{"formula": "trigonal Mg5Sc10Zr2Te21Se3", "sg": "P3m1", "case": "Cu interstitial (Cu_i)", "xc": "r2SCAN+rVV10", "change of the cell's net moment with one Cu atom added [μB]": 0.47}